Computed values

Within r2SCAN, a vacant nitrogen site in wurtzite GaN [P63mc] (charge state +3) (remark: such values missed their lab check) is found to have an initial-state N 1s binding-energy shift from the perfect crystal (mean over 3 atoms 3.2 Å from the defect's centre, the lower in value of 2 sorts there) of 1.34 eV and an initial-state N 1s binding-energy shift from the perfect crystal (mean over 9 atoms 3.2 Å from the defect's centre, the higher in value of 2 sorts there) of 1.42 eV. Within PBEsol on HSE06 geometries, C on N's site in h-BN [P63/mmc] (at the measured lattice, charge 0, spin 1/2, about D3h symmetry, nucleus: N with 3 B at 1.45 Å, 3.61 Å from the atom with the most spin, mean of 6 alike) is found to have an isotropic ¹⁴N hyperfine coupling a of 0.36 MHz, an axial ¹⁴N hyperfine coupling b (A∥ = a + 2b) of 0.35 MHz, a quadrupole coupling eQVzz/h of ¹⁴N of 0.16 MHz and a net spin on the atom (in its Voronoi cell) of 0.005 electrons.